Computed values

the gas-phase ligand exchange Hf(N(CH3)2)4 + SiCl4 → Hf(N(CH3)2)3Cl + SiCl3N(CH3)2 / ωB97X-D3(BJ) / Hf–Cl internuclear separation for the new bond in the first-listed product: 2.41 Å / Mayer bond order of the first product's new hafnium–chlorine bond: 1.01 / Hirshfeld charge q(Hf) in the first product: 0.65 e / d(Si–N) of the new bond in the second product: 1.68 Å / Mayer bond order of the new Si-N bond in the second product: 1.27 / partial atomic charge of silicon in the second product (Hirshfeld method): 0.38 e